Calculated properties

## (101) surface of α-cristobalite SiO2 with a single-silanol density of 4.9 nm⁻², etch step (*O)3Si(OH) + H2O(g) + NH3(g) → (*O)2Si(OH)2 + *OH + NH3(g) (H2O breaking the Si-O back bond, with NH3 as the proton's relay), in-plane cell area of 1.63 nm²
RPBE//r2SCAN+rVV10 results
remark: not checked against measurements
energy change on co-adsorbing the two unreacted molecules (negative means bound): -0.58 eV
reaction energy from separated reactants to separated products: 0.92 eV
reaction energy from separated reactants to separated products at the most favorable site found: 0.32 eV
E(adsorbed products) − E(separated reactants): 0.67 eV

## S substituting for Si at the coincidence interface of C54 TiSi2(001) with bcc Ta(110), 1 solute atom per 1.18 nm², 6:15 surface cell match, 10.7° rotation, Ta strained by 1.6% and 0.2%, a < b < c setting
PBEsol results
remark: the same calculation in r2SCAN missed its lab check; an idealized interface, with no sites tried inside the Ta; the conductor would break within itself first
Δ(2γ_int) per solute atom in the Rice-Wang model, solute on the TiSi2 fracture surface (negative = embrittling): -0.54 eV